{"formula": "orthorhombic CsTl(0 1 0) surface", "sg": "Fddd, No. 70", "case": "terminated by CsTl over Cs4Tl4", "xc": "r2SCAN", "calculated surface electronic gap [eV]": 0.00}